Calculated properties

Within DFT-HSE06, a Zr(Ti) center (13-fold site) in Ti4MnAu3 [P4/mmm, No. 123] (25% Zr substitution) (remark: doubtful: the cells may be in different spin or electronic states, so their differences needn't come from the stated change) is found to have a DOS spin polarization near EF of 2.82 %, a net spin magnetisation per cell of 2.465 μ_B and a largest single-site spin moment (m_max) of 1.079 μ_B. Within DFT-r2SCAN, a V(O)^0 center in Ti4C3O [Cmmm, No. 65] (vs. pure elements, 32 atoms/cell) is found to have an E_f of 5.18 eV.